Calculations on LiTiPdIn in F-43m with SCAN yield a V/N of 15.6 A^3/atom.
Calculations on Mg₂RuIn in P6₃/mmc, No. 194 with HSE (remark: doubtful: it includes the strain energy of another functional's geometry) yield a formation enthalpy of -0.09 eV per atom.
With AM05, we obtain for Mg3ZnTe4 in P-43m (+4.5% biaxial strain in the (111) plane) a strain energy of 26.30 meV per atom and a mean biaxial stress (tension positive) of 2.791 GPa.
With DFT-LDA, we obtain for NaLiS in F-43m an electron effective mass of 0.32 m_0.
Calculations on CdZnS₂ in R3m, No. 160 (+4.5% shear strain between [0001] and [11-20]) with GGA-PBEsol yield a strain energy of 2.691 meV per atom and a shear stress of 0.879 GPa.
With BEEF-vdW, we obtain for BaRhGe₃ in Fmm2, No. 42 an average DOS within approximately ±0.4 eV of the Fermi level of 0.461 states/eV per atom.
Calculations on AgCu in Pm-3m, No. 221 with r²SCAN (remark: doubtful) yield a ⟨vF⟩ of 10.89 10⁵ m/s.
With B1WC, we obtain for Ca2Al7GaO14 in P1 (remark: doubtful: it includes the strain energy of another functional's geometry) a mixing enthalpy with respect to C2/c CaGa₄O₇ and C2/c CaAl₄O₇ of 0.946 meV per atom.
With rVV10, we obtain for CaSnO₃ in C2/m, No. 12 (remark: without LO-TO splitting) a highest-frequency Γ mode without LO–TO splitting of 660 cm^-1.
With HSE12s, we obtain for LiAu₂SbS₄ in I-4, No. 82 (on the lattice of LiAg2SbS4) a calculated energy band gap of 1.02 eV.
With GGA-PBEsol, we obtain for Mg2PH in R-3m an electron effective mass of 0.42 m_0.
Calculations on RhPt3Zn4 in P4/mmm (+4.5% shear strain between [100] and [001]) with r²SCAN yield a min. optical phonon freq. at Γ (imag. as negative) of 69.72 cm^-1.